Computed values

Compound & Space group & System & Functional & Remark & Result & measured \\
\hline
BaAgSb & P6$_3$/mmc & O$_\text{Sb}$ & HSE06 hybrid DFT & - & ε(0/−) − E$_v$ 0.00 eV; E$_c$ − ε(0/−) 0.51 eV & - \\
Ag2TiF6 & P42/mnm & Al on Ti's site & r2SCAN with HSE06 band edges & further charges may be stable & ε(0/−) − E$_v$ 1.74 eV; E$_c$ − ε(0/−) 2.48 eV & - \\
double perovskite Sr$_2$InTaO$_6$ & - & Va$_\text{In}$ & HSE06 hybrid DFT & - & ε(3+/+) − E$_v$ 1.18 eV & - \\
silicon & - & W$_\text{i}$ & HSE06 hybrid DFT & - & ε(+/0) − E$_v$ 0.42 eV; E$_c$ − ε(+/0) 0.73 eV & Si (Fd-3m): defect level above the valence band = 0.4 eV (for W, donor, interstitial W, DLTS), defect level above the valence band = 0.4 eV (for W, donor, probably interstitial) \\